Calculated properties

1. bare zinc-blende ZnS(110), etch step CH2F2(g) → CH2F (on 1 S) + F (on 1 Zn) (CH2F2 breaking its C-F bond), 1.22 nm² cell: r2SCAN+rVV10 Bader atomic charge of the reacting zinc atom in the transition-state structure 1.08 e, Bader atomic charge of the reacting sulfur atom in the transition-state structure -0.83 e, Bader atomic charge of the reacting carbon atom in the transition-state structure 0.85 e, Bader atomic charge of the reacting fluorine atom in the transition-state structure -0.70 e
2. bare amorphous InGaZnO4, reaction WF6 → WF5* + F* (dissociative adsorption), 1.16 nm² cell: r2SCAN+rVV10 (remark: one patch of a glass that a learned potential made; other bonds change too; charges from the smooth valence density) net charge on the reacting Zn atom from Bader analysis of the transition state 1.34 e, net charge on the reacting O atom from Bader analysis of the transition state -1.03 e, net charge on the reacting W atom from Bader analysis of the transition state 3.32 e, net charge on the reacting F atom from Bader analysis of the transition state -0.78 e